Calculated properties

[r²SCAN+U] CoWBO6 (C2): E_f = -2.0 eV atom⁻¹
[r²SCAN+rVV10] Mn2VTe5 (Pbca): E_f = -0.5 eV atom⁻¹
[r2SCAN meta-GGA] LaAg5In2 (P21/m): E_f = -0.2 eV atom⁻¹
[r2SCAN meta-GGA] LiCaAs (P-62m): E_f = -1.2 eV atom⁻¹
[r²SCAN+U+rVV10] NiIrCl5 (C2/c): E_f = -0.8 eV atom⁻¹
[r2SCAN meta-GGA] Mo3MnIr12 (P-6m2): E_f = -0.3 eV atom⁻¹
[r2SCAN meta-GGA] Sc5Ge2 (Pnma): E_f = -0.6 eV atom⁻¹
[r2SCAN meta-GGA] FeO2 (I-42d): E_f = -1.2 eV atom⁻¹
[DFT (PBEsol)] Mn2C (Pnnm): E_f = -0.1 eV atom⁻¹
[r2SCAN meta-GGA] WB4 (P63/mmc): E_f = -0.2 eV atom⁻¹
[r2SCAN meta-GGA] Cu2NiIn (R3m), spin polarization neglected: E_f = 0.0 eV atom⁻¹
[r2SCAN meta-GGA] UMnIrSn (F-43m): E_f = -0.3 eV atom⁻¹
[r2SCAN meta-GGA] Zr2(CN2)N2 (Immm): E_f = -1.3 eV atom⁻¹
[r²SCANh] MnZrO3 (R3c): E_f = -3.0 eV atom⁻¹
[r2SCAN meta-GGA] Y4B3 (Cmcm): E_f = -0.3 eV atom⁻¹
[r2SCAN meta-GGA] Zn3V2N5 (Cmc21): E_f = -0.6 eV atom⁻¹
[r2SCAN meta-GGA] WRe (Fd-3m): E_f = 0.1 eV atom⁻¹
[DFT (PBEsol)] Co10Be11Al5 (P4/mmm): E_f = -0.4 eV atom⁻¹
[r²SCAN+U] TiIrF5 (Cmmm): E_f = -2.7 eV atom⁻¹
[r2SCAN meta-GGA] HfNbC (Pmn21): E_f = -0.6 eV atom⁻¹
[r2SCAN meta-GGA] Mg2MnRuN4 (P-1): E_f = -0.6 eV atom⁻¹
[r²SCAN+rVV10] Ge3As6S (Cm): E_f = -0.1 eV atom⁻¹
[r2SCAN meta-GGA] YMn3GaGe (P-6m2): E_f = -0.4 eV atom⁻¹
[r2SCAN meta-GGA] Li2Y2Ge2Mo9O24 (R3m): E_f = -2.3 eV atom⁻¹